Q: What does r2SCAN give for RaSr2(O2)3 [C2/c, #15]?
A: The magnetic moment is 0.0 μB per atom.